Simulation summary

Calculations on Cu2ZnBr4 (P-42m) with PET-OMat-S+D3(BJ) (machine-learned potential) yield a bulk elastic modulus of 31 GPa.
Calculations on ThPtIn (P-62m) with PBEsol yield a bulk elastic modulus of 129 GPa.
Calculations on the Mg-La-Zn-In compound MgLaZn<sub>2</sub>In (I-4m2) with PBEsol yield a bulk elastic modulus of 65 GPa.
Calculations on In2Al2As3Sb (Amm2) with PBEsol yield a bulk elastic modulus of 58 GPa.
With PET-OMat-S (machine-learned potential), we obtain for MnFe<sub>2</sub>Si (manganese iron silicide) (Fm-3m) a bulk elastic modulus of 272 GPa.
With MACE-MPA-0 (machine-learned potential), we obtain for the Hf-Pt-Ag compound Hf<sub>3</sub>Pt<sub>2</sub>Ag<sub>3</sub> (P-62m) a bulk elastic modulus of 117 GPa.
Calculations on Mn3Si (Pmmn) with PBEsol (remark: doubtful) yield a bulk elastic modulus of 179 GPa.
Calculations on MgLaPt2Al2 (P-3m1) with MACE-MPA-0 (machine-learned potential) yield a bulk elastic modulus of 85 GPa.
Calculations on Mg<sub>2</sub>SeI<sub>2</sub> (P-3m1) with r²SCAN+D3(BJ) yield a bulk elastic modulus of 26 GPa.
Calculations on Hf<sub>2</sub>PtS<sub>6</sub> (hafnium platinum sulfide) (C2/m) with MACE-MPA-0+D3(BJ) (machine-learned potential) yield a bulk elastic modulus of 43 GPa.
With PET-MAD-S 1.6 (machine-learned potential), we obtain for Ga<sub>5</sub>ScN<sub>6</sub> (gallium scandium nitride) (C2/m) a bulk elastic modulus of 245 GPa.
Calculations on chalcopyrite CdSnAs2 (I-42d) with PBEsol yield a bulk elastic modulus of 56 GPa.